Formula  Symmetry  Theory  Cell volume per atom [Å³ per atom]
orthorhombic VMnMgS4  Imm2, orthorhombic  r²SCAN  19.2
triclinic Cr2Li3O5  P-1, triclinic  r²SCAN+U  8.5
tetragonal NpFeHgO6  P4_2nm, tetragonal  r²SCAN+U  13.0
tetragonal CuRh5Fe2  I4/mmm, tetragonal  r²SCAN  13.3